Computed values

formula & case & theory & remark & defect level (+1/0) above E_V of a-Al2O3 [eV] & E_CBM(a-Al2O3) − ε(+1/0) [eV] & defect level (+1/0) above E_V of a-SiO2 [eV] & E_CBM(a-SiO2) − ε(+1/0) [eV] \\
\hline
O interstitial near the amorphous Al2O3/amorphous SiO2 interface & z = 0.1 Å into a-SiO2 (z = 0 at interface 2), bonding neighbors: q = +1, 1 Al + 1 O, and q = -2, 3 Al & HSE & one site in one model; not converged with the cell's size; this method missed its lab check & 1.48 & 3.96 & 1.96 & 5.51 \\